We ran RPBE ΔSCF on r2SCAN+rVV10 geometries on a surface Rh atom (bonded to 9 Rh, and to C of the adsorbate; 0.1 Å above the adsorbate-free surface's top heavy atom) beside reacted GaEt3 (split into C2H5Ga (on Rh) and 2 × C2H5 (on Rh)) on bare Rh(111) (coverage 1.01 per nm²) (remark: its lab check passed, but had no case like this; other products may be lower) and found that its Rh 3d5/2 XPS peak position on a Fermi-referenced binding-energy scale calibrated with one measured line is 307.04 eV and its Rh 3d5/2 binding energy shift relative to the substrate peak is -0.18 eV.